DFT results

| formula | symmetry | system | method | result |
|---|---|---|---|---|
| ordered RbSe₀.₇₅S₀.₂₅ | P3m1, no. 156 | - | MACE-MPA-0 (machine-learned potential) | lowest optical phonon frequency at Γ (imaginary shown as negative) 35.88 1/cm |
| Ca₄AsSbO | I4mm, no. 107 | - | M05-2X | calculated direct band gap 4.562 eV |
| HfTa2Cu | P4/mmm | - | HISS | calculated bandgap energy 0.00 eV |
| ordered Mg₀.₇₅Cd₀.₂₅PtIn | P4̄3m, no. 215 | - | PET-OMAD-S (machine-learned potential) | formation energy -0.51 eV/atom |
| WNi₂ | P6/mmm, no. 191 | - | DFT (r2SCAN) | mean atomic volume 12.1 Å³/atom |
| stannite Cu₂ZnGeTe₄ | - | -1.5% uniaxial strain parallel to [110] | DFT (LDA) | calculated bandgap energy 0.00 eV |
| Ta₃Ti₂CN₄ | P6̄m2, no. 187 | using the Ta₃V₂CN₄ cell parameters | SCAN | total magnetic moment per atom 0.13 μB per atom |
| CoPdNi₂ | R3m, no. 160 | - | EAM (force field) | compression modulus 151 GPa |